DFT (r2SCAN) run on La₂GaAl₂ (space group C2/m) finished: energy of formation = -0.56 eV per atom
DFT (r2SCAN) run on Zr₂IrZn₁₆ (space group R3m) finished: energy of formation = -0.22 eV per atom
r2SCAN+rVV10 run on K₃Sr₃GaSb₄ (space group P6₃mc) finished: energy of formation = -0.89 eV per atom
DFT (r2SCAN) run on Rb2U3ZrO12 (space group R-3m) finished: energy of formation = -3.17 eV per atom
r2SCAN+rVV10 run on Tl₂TbScTe₄ (space group P2/m) finished: energy of formation = -1.15 eV per atom
DFT (r2SCAN) run on Mg₃Pd₂Ag₃ (space group P-62m) finished: energy of formation = -0.35 eV per atom
DFT (r2SCAN) run on Ba₃Pb₂MgO₆ (space group P-3m1) finished: energy of formation = -2.29 eV per atom
DFT (r2SCAN) run on CuMnS₄ (space group P2₁/c) finished: energy of formation = -0.45 eV per atom
r2SCAN+U+rVV10 run on V₃OF₁₁ (space group P2₁) finished: energy of formation = -2.88 eV per atom
DFT (r2SCAN) run on Ba₆Sr₂₃ (space group Fm-3m) finished: energy of formation = 0.06 eV per atom
r2SCAN+rVV10 run on Tl₂NdSmS₄ (space group P2/m) finished: energy of formation = -1.69 eV per atom
DFT (r2SCAN) run on Pd₅Sb (space group C2/m) finished: energy of formation = -0.32 eV per atom
r2SCAN+rVV10 run on LiTl₃U₃S₈ (space group R-3m) finished: energy of formation = -1.33 eV per atom
DFT (r2SCAN) run on Mg₅Pt₄In (space group P4/mmm) finished: energy of formation = -0.77 eV per atom
DFT (r2SCAN) run on Zr₆MoAu (space group I4/mmm) finished: energy of formation = -0.12 eV per atom
r2SCAN+rVV10 run on BaSc₂Sb₂O (space group P4/mmm) finished: energy of formation = -1.94 eV per atom